Compound & Symmetry & Case & Method & Remark & Result \\
\hline
AgPd2AuO4 & P2/m, no. 10 & neutral missing O atom (VO) (4-fold site), 24-atom cell, chemical potentials of the pure elements & HSE & doubtful: it includes the strain energy of another functional's geometry & defect formation energy 1.86 eV \\
Ru3Co3CuNi & Pmm2, no. 25 & - & HSE & - & net moment 1.10 μB/atom \\
Y2PtTe & R-3m, no. 166 & (11-20) slab, t_film = 10.2 Å & HSE & - & density of states within about 0.2 eV of the Fermi level 0.411 states/eV per atom \\
Cd2Zn4S3Se3 & P3m1 & neutral Zn-on-Se antisite (site 1 of 3), 48-atom cell & r2SCAN+D4 & doubtful & computed widest gap near the Fermi level 0.615 eV \\